DFT results

According to r²SCAN, the LuNi₄As₂(201) surface (P4₂/mnm, no. 136) (spin polarization neglected) has a WF of 4.32 eV.
According to r²SCAN+rVV10, CaTi₃O₇ (Pnma, no. 62) has a net spin moment of 0.00 Bohr magnetons per atom.
At the r²SCAN level, pyrochlore iridate Y₂Ir₂O₇ shows a ΔE = E(FM) − E(lowest order, noncollinear included) of 0.0 meV per magnetic atom.
At the HSE06 level, BaAg2O2 (I41/amd) shows a calculated smallest direct gap of 3.09 eV, a density ρ of 6.78 g/cc and an energy relative to competing phases of 14 meV per atom.